| Crystal | Symmetry | System | Theory | Remark | Result |
|---|---|---|---|---|---|
| tetragonal IrO2 (iridium oxide) | P42/mnm, no. 136 | diffusion of interstitial Ga | DFT-r2SCAN | - | Bader charge on Ga at the saddle point 1.88 e; magnetic moment of Ga at the transition state 0 Bohr magnetons; relaxation volume at the saddle point 13.1 Å3; minimum Ga-O distance at the transition state 1.84 angstrom |
| gaseous H2NCH2CH2NH2 | - | name: ethylenediamine | binary-encounter-Bethe (BEB) theory on G0W0 levels//ωB97X-D3(BJ) | not checked against measurements | total electron-impact ionization cross section at 70 eV 11.4 Å²; total electron-impact ionization cross section at 100 eV 11.2 Å²; total electron-impact ionization cross section at 200 eV 8.93 Å²; total electron-impact ionization cross section at 500 eV 5.26 Å²; total electron-impact ionization cross section at 1000 eV 3.19 Å² |
| cubic Rh-Al compound RhAl | Pm-3m, no. 221 | iodine trapped by the rhodium vacancy, I with 8 Al and 6 Rh neighbors, including Rh vacancy formation, chemical potentials from gaseous I2 for I and the pure element for Rh | DFT-r2SCAN | not checked against measurements | E_sol (no ZPE) 8.10 eV; dissolution energy including zero-point vibrational energy 8.12 eV |
| near-interface V_Ga for SiO2 on polar-face GaN | - | 6.0 Å into the GaN from interface 1 (Ga-face (0001) GaN against SiO2), site bonded to 4 N | DFT-HSE06 | one site in one model; this method missed its lab check | vertical CTL from q = 0 to q = -1 with respect to the GaN VBM 2.00 eV; Franck-Condon relaxation energy in charge state -1 after the vertical transition from 0 0.60 eV; vertical CTL from q = -1 to q = 0 with respect to the GaN VBM 0.88 eV; Franck-Condon relaxation energy in charge state 0 after the vertical transition from -1 0.52 eV; mass-weighted displacement ΔQ between charge states 0 and -1 2.2 amu^½ Å |